Al2SeS2 [I41md], electrons by HSE06 + spin-orbit coupling -> Seebeck coefficient S at T = 600 K and doping concentration 1e+18 cm⁻³ -460 uV/K, Seebeck coefficient S at T = 600 K and doping concentration 1e+19 cm⁻³ -266 uV/K, Seebeck coefficient S at T = 600 K and doping concentration 1e+20 cm⁻³ -104 uV/K
Ti2Sr2BaO7 [I4/mmm], electron transport by r2SCAN + spin-orbit coupling -> Seebeck coefficient S at T = 600 K and doping concentration 1e+18 cm⁻³ -616 uV/K, Seebeck coefficient S at T = 600 K and doping concentration 1e+19 cm⁻³ -418 uV/K, Seebeck coefficient S at T = 600 K and doping concentration 1e+20 cm⁻³ -223 uV/K, Seebeck coefficient S at T = 600 K and doping concentration 1e+21 cm⁻³ -55 uV/K
Si2BP [I-42d], valence-band holes by r2SCAN + spin-orbit coupling (remark: The undoped crystal's own electrons and holes change the coefficient by 10 μV/K or more up to 10¹⁸ per cm³ at 600 K and up to 10¹⁹ at 900 K, and the second set's often at heavier doping and lower temperature too. Those values hang on the gap, and on giving electrons and holes the same relaxation time. r2SCAN usually makes a gap too narrow. HSE06 gives these bands a gap of 0.93 eV) -> Seebeck coefficient S at T = 600 K and doping concentration 1e+18 cm⁻³ 495 uV/K, Seebeck coefficient S at T = 600 K and doping concentration 1e+19 cm⁻³ 404 uV/K, Seebeck coefficient S at T = 600 K and doping concentration 1e+20 cm⁻³ 222 uV/K, Seebeck coefficient S at T = 600 K and doping concentration 1e+21 cm⁻³ 84 uV/K
AlGaSe3 [Cc], valence-band holes by HSE06 + spin-orbit coupling -> Seebeck coefficient S at T = 600 K and doping concentration 1e+18 cm⁻³ 673 uV/K, Seebeck coefficient S at T = 600 K and doping concentration 1e+19 cm⁻³ 476 uV/K, Seebeck coefficient S at T = 600 K and doping concentration 1e+20 cm⁻³ 283 uV/K, Seebeck coefficient S at T = 600 K and doping concentration 1e+21 cm⁻³ 111 uV/K
barium zinc orthosilicate [P63], electron transport by r2SCAN + spin-orbit coupling -> Seebeck coefficient S at T = 600 K and doping concentration 1e+18 cm⁻³ -488 uV/K, Seebeck coefficient S at T = 600 K and doping concentration 1e+19 cm⁻³ -294 uV/K, Seebeck coefficient S at T = 600 K and doping concentration 1e+20 cm⁻³ -126 uV/K
ZrHfSr2O6 [Fm-3m], electron transport by HSE06 + spin-orbit coupling -> Seebeck coefficient S at T = 600 K and doping concentration 1e+18 cm⁻³ -601 uV/K, Seebeck coefficient S at T = 600 K and doping concentration 1e+19 cm⁻³ -404 uV/K, Seebeck coefficient S at T = 600 K and doping concentration 1e+20 cm⁻³ -219 uV/K, Seebeck coefficient S at T = 600 K and doping concentration 1e+21 cm⁻³ -83 uV/K
Sn2Zn2AsP3 [C2], electron transport by HSE06 + spin-orbit coupling -> Seebeck coefficient S at T = 600 K and doping concentration 1e+18 cm⁻³ -315 uV/K, Seebeck coefficient S at T = 600 K and doping concentration 1e+19 cm⁻³ -171 uV/K, Seebeck coefficient S at T = 600 K and doping concentration 1e+20 cm⁻³ -154 uV/K
ScBiO4 [P2/c], valence-band holes by HSE06 + spin-orbit coupling -> Seebeck coefficient S at T = 600 K and doping concentration 1e+18 cm⁻³ 818 uV/K, Seebeck coefficient S at T = 600 K and doping concentration 1e+19 cm⁻³ 619 uV/K, Seebeck coefficient S at T = 600 K and doping concentration 1e+20 cm⁻³ 421 uV/K, Seebeck coefficient S at T = 600 K and doping concentration 1e+21 cm⁻³ 228 uV/K
Zn8Se7S [F-43m], electron transport by r2SCAN + spin-orbit coupling -> Seebeck coefficient S at T = 600 K and doping concentration 1e+18 cm⁻³ -332 uV/K, Seebeck coefficient S at T = 600 K and doping concentration 1e+19 cm⁻³ -153 uV/K, Seebeck coefficient S at T = 600 K and doping concentration 1e+20 cm⁻³ -47 uV/K
Be2(BO3)(OH) [Pbca], electrons by r2SCAN + spin-orbit coupling -> Seebeck coefficient S at T = 600 K and doping concentration 1e+18 cm⁻³ -505 uV/K, Seebeck coefficient S at T = 600 K and doping concentration 1e+19 cm⁻³ -308 uV/K, Seebeck coefficient S at T = 600 K and doping concentration 1e+20 cm⁻³ -134 uV/K
Ta2La3N5Se2 [I4/mmm], valence-band holes by r2SCAN + spin-orbit coupling (remark: The undoped crystal's own electrons and holes change the coefficient by 10 μV/K or more up to 10¹⁹ per cm³ at 600 K and up to 10²⁰ at 900 K, and the second set's often at heavier doping and lower temperature too. Those values, of which some even have their sign reversed, hang on the gap, and on giving electrons and holes the same relaxation time. r2SCAN usually makes a gap too narrow. HSE06 gives these bands a gap of 0.72 eV) -> Seebeck coefficient S at T = 600 K and doping concentration 1e+18 cm⁻³ -13 uV/K, Seebeck coefficient S at T = 600 K and doping concentration 1e+19 cm⁻³ 304 uV/K, Seebeck coefficient S at T = 600 K and doping concentration 1e+20 cm⁻³ 172 uV/K, Seebeck coefficient S at T = 600 K and doping concentration 1e+21 cm⁻³ 86 uV/K
Ca5P8 [C2/m], electron transport by HSE06 + spin-orbit coupling -> Seebeck coefficient S at T = 600 K and doping concentration 1e+18 cm⁻³ -629 uV/K, Seebeck coefficient S at T = 600 K and doping concentration 1e+19 cm⁻³ -432 uV/K, Seebeck coefficient S at T = 600 K and doping concentration 1e+20 cm⁻³ -239 uV/K, Seebeck coefficient S at T = 600 K and doping concentration 1e+21 cm⁻³ -71 uV/K
Ba2Zn2ClF7 [P21/m], electrons by r2SCAN + spin-orbit coupling -> Seebeck coefficient S at T = 600 K and doping concentration 1e+18 cm⁻³ -508 uV/K, Seebeck coefficient S at T = 600 K and doping concentration 1e+19 cm⁻³ -312 uV/K, Seebeck coefficient S at T = 600 K and doping concentration 1e+20 cm⁻³ -135 uV/K
Sr2P2Se6 [P21/c], electron transport by HSE06 + spin-orbit coupling -> Seebeck coefficient S at T = 600 K and doping concentration 1e+18 cm⁻³ -705 uV/K, Seebeck coefficient S at T = 600 K and doping concentration 1e+19 cm⁻³ -507 uV/K, Seebeck coefficient S at T = 600 K and doping concentration 1e+20 cm⁻³ -310 uV/K, Seebeck coefficient S at T = 600 K and doping concentration 1e+21 cm⁻³ -125 uV/K
SrZnC2O6 [R-3], valence-band holes by HSE06 + spin-orbit coupling -> Seebeck coefficient S at T = 600 K and doping concentration 1e+18 cm⁻³ 822 uV/K, Seebeck coefficient S at T = 600 K and doping concentration 1e+19 cm⁻³ 624 uV/K, Seebeck coefficient S at T = 600 K and doping concentration 1e+20 cm⁻³ 425 uV/K, Seebeck coefficient S at T = 600 K and doping concentration 1e+21 cm⁻³ 230 uV/K
BiCa3As [Pmmn], electron transport by r2SCAN + spin-orbit coupling (remark: The undoped crystal's own electrons and holes change the coefficient by 10 μV/K or more up to 10¹⁹ per cm³ at 900 K, and the second set's often at heavier doping and lower temperature too. Those values hang on the gap, and on giving electrons and holes the same relaxation time. r2SCAN usually makes a gap too narrow. HSE06 gives these bands a gap of 0.90 eV) -> Seebeck coefficient S at T = 600 K and doping concentration 1e+18 cm⁻³ -651 uV/K, Seebeck coefficient S at T = 600 K and doping concentration 1e+19 cm⁻³ -460 uV/K, Seebeck coefficient S at T = 600 K and doping concentration 1e+20 cm⁻³ -272 uV/K, Seebeck coefficient S at T = 600 K and doping concentration 1e+21 cm⁻³ -105 uV/K
Ba(OH)2 [P21/c], electrons by r2SCAN + spin-orbit coupling -> Seebeck coefficient S at T = 600 K and doping concentration 1e+18 cm⁻³ -479 uV/K, Seebeck coefficient S at T = 600 K and doping concentration 1e+19 cm⁻³ -284 uV/K, Seebeck coefficient S at T = 600 K and doping concentration 1e+20 cm⁻³ -114 uV/K
NH4AsO2 [P21/c], electrons by HSE06 + spin-orbit coupling -> Seebeck coefficient S at T = 600 K and doping concentration 1e+18 cm⁻³ -716 uV/K, Seebeck coefficient S at T = 600 K and doping concentration 1e+19 cm⁻³ -518 uV/K, Seebeck coefficient S at T = 600 K and doping concentration 1e+20 cm⁻³ -322 uV/K, Seebeck coefficient S at T = 600 K and doping concentration 1e+21 cm⁻³ -142 uV/K
K2CuNbSe4 [Fddd], electrons by HSE06 + spin-orbit coupling -> Seebeck coefficient S at T = 600 K and doping concentration 1e+18 cm⁻³ -686 uV/K, Seebeck coefficient S at T = 600 K and doping concentration 1e+19 cm⁻³ -487 uV/K, Seebeck coefficient S at T = 600 K and doping concentration 1e+20 cm⁻³ -290 uV/K, Seebeck coefficient S at T = 600 K and doping concentration 1e+21 cm⁻³ -107 uV/K
AlAgSiS4 [I-4], valence-band holes by HSE06 + spin-orbit coupling -> Seebeck coefficient S at T = 600 K and doping concentration 1e+18 cm⁻³ 791 uV/K, Seebeck coefficient S at T = 600 K and doping concentration 1e+19 cm⁻³ 593 uV/K, Seebeck coefficient S at T = 600 K and doping concentration 1e+20 cm⁻³ 395 uV/K, Seebeck coefficient S at T = 600 K and doping concentration 1e+21 cm⁻³ 199 uV/K
cubic rubidium magnesium trifluoride, electron transport by r2SCAN + spin-orbit coupling -> Seebeck coefficient S at T = 600 K and doping concentration 1e+18 cm⁻³ -488 uV/K, Seebeck coefficient S at T = 600 K and doping concentration 1e+19 cm⁻³ -292 uV/K, Seebeck coefficient S at T = 600 K and doping concentration 1e+20 cm⁻³ -119 uV/K
SnAg2SrSe2S2 [C2], valence-band holes by HSE06 + spin-orbit coupling -> Seebeck coefficient S at T = 600 K and doping concentration 1e+18 cm⁻³ 472 uV/K, Seebeck coefficient S at T = 600 K and doping concentration 1e+19 cm⁻³ 277 uV/K, Seebeck coefficient S at T = 600 K and doping concentration 1e+20 cm⁻³ 110 uV/K
stannite SnCdAg2S4, valence-band holes by r2SCAN + spin-orbit coupling (remark: The undoped crystal's own electrons and holes change the coefficient by 10 μV/K or more up to 10¹⁸ per cm³ at 600 K and up to 10¹⁹ at 900 K, and the second set's often at heavier doping and lower temperature too. Those values, of which some even have their sign reversed, hang on the gap, and on giving electrons and holes the same relaxation time. r2SCAN usually makes a gap too narrow. HSE06 gives these bands a gap of 1.31 eV) -> Seebeck coefficient S at T = 600 K and doping concentration 1e+18 cm⁻³ 648 uV/K, Seebeck coefficient S at T = 600 K and doping concentration 1e+19 cm⁻³ 479 uV/K, Seebeck coefficient S at T = 600 K and doping concentration 1e+20 cm⁻³ 288 uV/K, Seebeck coefficient S at T = 600 K and doping concentration 1e+21 cm⁻³ 136 uV/K
TaScLa2O7 [Imma], valence-band holes by r2SCAN + spin-orbit coupling -> Seebeck coefficient S at T = 600 K and doping concentration 1e+18 cm⁻³ 724 uV/K, Seebeck coefficient S at T = 600 K and doping concentration 1e+19 cm⁻³ 525 uV/K, Seebeck coefficient S at T = 600 K and doping concentration 1e+20 cm⁻³ 329 uV/K, Seebeck coefficient S at T = 600 K and doping concentration 1e+21 cm⁻³ 144 uV/K
cubic double perovskite barium bismuth oxide, valence-band holes by HSE06 + spin-orbit coupling -> Seebeck coefficient S at T = 600 K and doping concentration 1e+18 cm⁻³ -54 uV/K, Seebeck coefficient S at T = 600 K and doping concentration 1e+19 cm⁻³ 102 uV/K, Seebeck coefficient S at T = 600 K and doping concentration 1e+20 cm⁻³ 281 uV/K, Seebeck coefficient S at T = 600 K and doping concentration 1e+21 cm⁻³ 93 uV/K
MgCa3O4 [Pmmm], valence-band holes by HSE06 + spin-orbit coupling -> Seebeck coefficient S at T = 600 K and doping concentration 1e+18 cm⁻³ 743 uV/K, Seebeck coefficient S at T = 600 K and doping concentration 1e+19 cm⁻³ 545 uV/K, Seebeck coefficient S at T = 600 K and doping concentration 1e+20 cm⁻³ 349 uV/K, Seebeck coefficient S at T = 600 K and doping concentration 1e+21 cm⁻³ 170 uV/K
KAs4O6Br [P6/mmm], valence-band holes by HSE06 + spin-orbit coupling -> Seebeck coefficient S at T = 600 K and doping concentration 1e+18 cm⁻³ 697 uV/K, Seebeck coefficient S at T = 600 K and doping concentration 1e+19 cm⁻³ 498 uV/K, Seebeck coefficient S at T = 600 K and doping concentration 1e+20 cm⁻³ 302 uV/K, Seebeck coefficient S at T = 600 K and doping concentration 1e+21 cm⁻³ 117 uV/K
Hg4CdS5 [P3m1], electrons by r2SCAN + spin-orbit coupling (remark: The undoped crystal's own electrons and holes change the coefficient by 10 μV/K or more up to 10¹⁸ per cm³ at 600 K and up to 10¹⁹ at 900 K, and the second set's often at heavier doping and lower temperature too. Those values hang on the gap, and on giving electrons and holes the same relaxation time. r2SCAN usually makes a gap too narrow. HSE06 gives these bands a gap of 0.64 eV) -> Seebeck coefficient S at T = 600 K and doping concentration 1e+18 cm⁻³ -110 uV/K, Seebeck coefficient S at T = 600 K and doping concentration 1e+19 cm⁻³ -77 uV/K
CaBi6O20P4 [P-1], electron transport by HSE06 + spin-orbit coupling -> Seebeck coefficient S at T = 600 K and doping concentration 1e+18 cm⁻³ -719 uV/K, Seebeck coefficient S at T = 600 K and doping concentration 1e+19 cm⁻³ -520 uV/K, Seebeck coefficient S at T = 600 K and doping concentration 1e+20 cm⁻³ -322 uV/K, Seebeck coefficient S at T = 600 K and doping concentration 1e+21 cm⁻³ -124 uV/K
IrSiTe [P21/c], valence-band holes by r2SCAN + spin-orbit coupling (remark: The undoped crystal's own electrons and holes change the coefficient by 10 μV/K or more up to 10¹⁸ per cm³ at 900 K, and the second set's often at heavier doping and lower temperature too. Those values hang on the gap, and on giving electrons and holes the same relaxation time. r2SCAN usually makes a gap too narrow. HSE06 gives these bands a gap of 1.51 eV) -> Seebeck coefficient S at T = 600 K and doping concentration 1e+18 cm⁻³ 666 uV/K, Seebeck coefficient S at T = 600 K and doping concentration 1e+19 cm⁻³ 469 uV/K, Seebeck coefficient S at T = 600 K and doping concentration 1e+20 cm⁻³ 281 uV/K, Seebeck coefficient S at T = 600 K and doping concentration 1e+21 cm⁻³ 122 uV/K
monoclinic zinc tungsten oxide, electron transport by r2SCAN + spin-orbit coupling -> Seebeck coefficient S at T = 600 K and doping concentration 1e+18 cm⁻³ -662 uV/K, Seebeck coefficient S at T = 600 K and doping concentration 1e+19 cm⁻³ -464 uV/K, Seebeck coefficient S at T = 600 K and doping concentration 1e+20 cm⁻³ -272 uV/K, Seebeck coefficient S at T = 600 K and doping concentration 1e+21 cm⁻³ -115 uV/K
Ti2La2O5Se2 [C2/m], valence-band holes by HSE06 + spin-orbit coupling -> Seebeck coefficient S at T = 600 K and doping concentration 1e+18 cm⁻³ 532 uV/K, Seebeck coefficient S at T = 600 K and doping concentration 1e+19 cm⁻³ 334 uV/K, Seebeck coefficient S at T = 600 K and doping concentration 1e+20 cm⁻³ 141 uV/K, Seebeck coefficient S at T = 600 K and doping concentration 1e+21 cm⁻³ 57 uV/K